{"formula": "calcium fluosilicate", "sg": "R-3, no. 148", "case": "-2% axial strain in the [0001] direction", "xc": "PBEsol", "50th-percentile optical transition energy [eV]": 16.44, "uniaxial tensile stress (negative in compression) [GPa]": -0.613}
{"formula": "AuGaS2", "sg": "I-42d, no. 122", "xc": "vdW-DF2", "volume per atom [Å3/atom]": 24.4}
{"formula": "double perovskite NaLa2TaO6", "case": "[010], [001] shear strain component = +3%", "xc": "r2SCAN", "remark": "doubtful", "hole effective mass (harmonic mean over directions) [m_0]": 3.135}
{"formula": "trizinc diarsenide", "sg": "P-3m1, no. 164", "xc": "HSE06", "density of electronic states g(E) within roughly 0.2 eV on either side of the Fermi level [states/eV per atom]": 0.143}
{"formula": "Zn3SiSe2F6", "sg": "P-3m1, no. 164", "xc": "SevenNet-l3i5+D3(BJ) (machine-learned potential)", "heat of formation [eV/atom]": -1.87}
{"formula": "CoAg6Cu5", "sg": "Immm, no. 71", "xc": "PET-OMat-S (machine-learned potential)", "shear modulus (VRH average) [GPa]": 32.89, "VRH-averaged elastic modulus E [GPa]": 89.62, "ν_VRH": 0.362, "v_L (polycrystal) [km/s]": 3.988, "transverse acoustic velocity v_T in polycrystalline form [km/s]": 1.852, "θ_D from the mean sound velocity [K]": 253.1}
{"formula": "Lu4ScAl5", "sg": "P4/mmm, no. 123", "case": "at the lattice parameters of Lu4ScIn5", "xc": "r2SCAN", "mean NN distance [angstrom]": 3.195, "mean distance d_avg of the 12 nearest atoms from the Al site [angstrom]": 3.253}
{"formula": "Mo2RuNiSi2", "sg": "F-43m, no. 216", "xc": "r2SCAN", "theoretical bandgap energy [eV]": 0.00}